{"compound": "wurtzite AlN with Li on 8.33% of the cation sites and P on 8.33% of the cation sites", "system": "stress-free, one quasi-random Al40Li4P4N48 cell, lowest unconstrained path found for polarization reversal in 48 formula units", "method": "r²SCAN", "remark": "not checked against measurements", "switching barrier [meV per formula unit]": 61.5}
{"compound": "Pca2₁ Hf0.5Zr0.5O2 with 3.12% Sr on cation sites, compensated by vacancies on 1.56% of O sites", "system": "(111) film, -1% biaxial strain, Zr16Hf15SrO63 SQS cell, homogeneous polarization switching via Pbcm with O crossing the cation planes", "method": "GGA-PBEsol", "remark": "not checked against measurements", "switching barrier [meV per formula unit]": 143.3, "energy of the reversed state relative to the start, with the dopants left in place [meV per formula unit]": 0.4, "spontaneous polarization (half the charge switched along c) [μC/cm²]": 64.1}
{"compound": "wurtzite-structure AlN containing 16.7 at.% zinc and 16.7 at.% hafnium relative to total cations", "system": "biaxially strained (0%) (0001) film, single Al32Zn8Hf8N48 SQS, coherent polarization reversal through the layered hexagonal phase", "method": "GGA-PBEsol", "remark": "not checked against measurements", "switching barrier [meV per formula unit]": 284.2, "energy of the reversed state relative to the start, with the dopants left in place [meV per formula unit]": -8.0, "spontaneous polarization (half the charge switched along c) [μC/cm²]": 119.6}
{"compound": "polar orthorhombic (Pca21) ZrO2 with N on 1.56% of the anion sites and Cl on 1.56% of the anion sites", "system": "stress-free, Zr32O62NCl cell, lowest unconstrained path found for polarization reversal in 32 formula units", "method": "GGA-PBEsol", "remark": "not checked against measurements", "switching barrier [meV per formula unit]": 39.6}
{"compound": "AlN:As (wurtzite, 2.08% of anion sites substituted)", "system": "zero stress, Al48N47As supercell, lowest-energy unconstrained polarization switching path found for 48 formula units", "method": "r²SCAN", "remark": "not checked against measurements", "switching barrier [meV per formula unit]": 84.8}
{"compound": "wurtzite-structure AlN containing 16.7 at.% beryllium and 16.7 at.% tin relative to total cations", "system": "0 GPa, one Al32Be8Sn8N48 quasirandom supercell, lowest of the unconstrained ferroelectric switching paths found, 48 formula units", "method": "DFT-LDA", "remark": "not checked against measurements", "switching barrier [meV per formula unit]": 75.9}
{"compound": "ZrO2, polar orthorhombic Pca21 structure, O sublattice 1.56% vacant with no charge compensation", "system": "(111) film strained -2% biaxially, Zr32O63 model cell, polarization reversed uniformly by way of the tetragonal structure", "method": "DFT-LDA", "remark": "not checked against measurements", "switching barrier [meV per formula unit]": 31.4, "energy of the reversed state relative to the start, with the dopants left in place [meV per formula unit]": -1.6, "spontaneous polarization (half the charge switched along c) [μC/cm²]": 61.8}
{"compound": "polar Pca2₁ phase of HfO2 with 3.12 cat.% Sc and H on 1.56% of anion sites", "system": "0 GPa, one Hf31ScO63H quasirandom supercell, lowest of the unconstrained ferroelectric switching paths found, 32 formula units", "method": "DFT-LDA", "remark": "not checked against measurements", "switching barrier [meV per formula unit]": 58.0}
{"compound": "wurtzite-structure AlN containing 8.33 at.% zinc and 8.33 at.% titanium relative to total cations", "system": "biaxially strained (0%) (0001) film, single Al40Zn4Ti4N48 SQS, coherent polarization reversal through the layered hexagonal phase", "method": "HSE06 on r2SCAN+rVV10 geometries", "remark": "not checked against measurements", "switching barrier [meV per formula unit]": 354.0}
{"compound": "Pca2₁ ZrO2 with 6.25% In on cation sites, compensated by vacancies on 1.56% of O sites", "system": "(001) layer, +2% biaxial strain, one quasi-random Zr30In2O63 structure, lowest polarization-inversion path found with no constraint on the path, 32 formula units", "method": "r2SCAN+rVV10", "remark": "not checked against measurements; the path passes a structure below both polar states; the saddle is unconfirmed", "switching barrier [meV per formula unit]": 12.9}
{"compound": "polar orthorhombic (Pca21) HfO2 with Er on 6.25% of the cation sites and compensating vacancies on 1.56% of the O sites", "system": "(111) film at -2% biaxial strain, one quasi-random Hf30Er2O63 cell, uniform polarization reversal through the tetragonal structure", "method": "r2SCAN+rVV10", "remark": "not checked against measurements", "switching barrier [meV per formula unit]": 56.8, "energy of the reversed state relative to the start, with the dopants left in place [meV per formula unit]": 18.2, "spontaneous polarization (half the charge switched along c) [μC/cm²]": 52.7, "spontaneous polarization (normal to the film) [μC/cm²]": 31.4}
{"compound": "Pca2₁ Hf0.25Zr0.75O2 with 6.25% Ba on cation sites, compensated by vacancies on 3.12% of O sites", "system": "no applied stress, one quasirandom Zr23Hf7Ba2O62 supercell, single-domain homogeneous reversal, Pbcm-mediated, O crossing from one side of the cation planes to the other", "method": "DFT-LDA", "remark": "not checked against measurements", "switching barrier [meV per formula unit]": 119.2, "energy of the reversed state relative to the start, with the dopants left in place [meV per formula unit]": 0.4, "spontaneous polarization (half the charge switched along c) [μC/cm²]": 59.7}